Calculated properties

DFT-PBEsol gives the (010) orthorhombic LiTaO$_3$ surface (Cmcm) (d$_{slab}$ = 15.0 Å) a mean nearest-neighbour distance of 1.881 Å, a height difference between the highest and lowest nuclei in the film of 13.56 Å and a minimum atomic pair distance r$_{min}$ of 1.784 Å.

DFT-PBEsol predicts that the (11-20) surface of O3-type NaCrS2 (R-3m) (7.1 Å film) has a conduction band minimum below the vacuum level of 3.9 eV.

PBE0@PBE predicts that the (001) orthorhombic LaSbO$_4$ surface (Pbcn) (d$_{slab}$ = 7.7 Å) has a conduction band minimum below the vacuum level of 3.3 eV.

PET-MAD-S 1.6 (machine-learned potential) gives the (110) orthorhombic ZrSnSe$_4$ surface (Imma) (d$_{slab}$ = 10.9 Å) a surface energy γ of 0.4 J/m².

DFT-PBE gives the (100) surface of perovskite YTiO3 (Pnma) (5.7 Å film) a surface energy γ of 1.1 J/m².

DFT-PBEsol predicts that the H$_{C}$ defect (next to 4 Nb and 2 Ta) in monoclinic TaNb$_3$C$_4$ (C2/m) (12.5% H doping) has an a of 10.38 Å, a cell length b of 3.141 Å, a unit-cell edge length c of 5.431 Å, an average distance from the impurity site to the 6 nearest atoms of 2.267 Å and a relative change in mean atomic volume of -0.840 %.

optB88-vdW gives the (110) tetragonal TaNbC$_2$ surface (P4/mmm) (d$_{slab}$ = 6.7 Å) an electronic density of states near the Fermi level (within about 0.2 eV) of 0.420 states/eV per atom.

In the lab, ZrN (Fm-3m) shows a work function of 3.9 eV. DFT (LDA) predicts that the (001) surface of rock-salt ZrN (Fm-3m) (11.4 Å film) has a work function φ of 2.7 eV.

DFT-PBE gives GaAl4As4Sb (R3m) a m$_e$* of 0.35 m0.

rev-vdW-DF2 predicts that the S$_{Se}$ defect (next to 3 Nb) in hexagonal NbMoSe$_4$ (P$\bar{6}$m2) (1 of 16 replaced) (remark: doubtful) has an electronic density of states near the Fermi level (within about 0.4 eV) of 0.389 states/eV per atom.

DFT-PBE predicts that the (100) tetragonal SrCaTi$_2$O$_6$ surface (I$\bar{4}$2m) (d$_{slab}$ = 8.1 Å) (remark: doubtful: it includes the strain energy of another functional's geometry) has a surface energy γ of 0.9 J/m².

DFT-PBE gives the Sn$_{Sb}$ defect in monoclinic Sb (C2/m) (3.12% Sn-doped, under -1% (10$\bar{1}$0) epitaxial strain) an electronic density of states near the Fermi level (within about 0.4 eV) of 0.243 states/eV per atom.